Simulation summary

Calculations on O4SSr [P6222] with DFT (PBEsol) yield a rise of pressure for each kelvin at fixed volume and 300 K by PBEsol of 1.31 MPa/K.

With DFT (PBEsol), we obtain for B6HfTi2 [P6/mmm] a rise of pressure for each kelvin at fixed volume and 300 K by PBEsol of 3.73 MPa/K.

With DFT (PBEsol), we obtain for BaFPZn [P4/nmm] a rise of pressure for each kelvin at fixed volume and 300 K by PBEsol of 2.87 MPa/K.

Calculations on Si3Ti4V [I4/mcm] with DFT (PBEsol) yield a rise of pressure for each kelvin at fixed volume and 300 K by PBEsol of 3.66 MPa/K.

Calculations on CsO6SbU [Imma] with DFT (PBEsol) yield a rise of pressure for each kelvin at fixed volume and 300 K by PBEsol of 1.29 MPa/K.

With DFT (PBEsol), we obtain for BiScO3 [R3c] a rise of pressure for each kelvin at fixed volume and 300 K by PBEsol of 2.32 MPa/K.

With DFT (PBEsol), we obtain for Ag2HgPd3Te2 [Pmma] a rise of pressure for each kelvin at fixed volume and 300 K by PBEsol of 5.34 MPa/K.

Calculations on Ga2HfO4 [P2/m] with DFT (PBEsol) yield a rise of pressure for each kelvin at fixed volume and 300 K by PBEsol of 0.92 MPa/K.

Calculations on Al7Ni3 [Im-3m] with DFT (PBEsol) yield a rise of pressure for each kelvin at fixed volume and 300 K by PBEsol of 3.83 MPa/K.

With DFT (PBEsol), we obtain for NaHg2O2I [P6222] a rise of pressure for each kelvin at fixed volume and 300 K by PBEsol of 2.13 MPa/K.

Calculations on LuPd2Th [Amm2] with DFT (PBEsol) yield a rise of pressure for each kelvin at fixed volume and 300 K by PBEsol of 2.97 MPa/K.

With DFT (PBEsol), we obtain for B3NaO5 [Cc] a rise of pressure for each kelvin at fixed volume and 300 K by PBEsol of 0.90 MPa/K.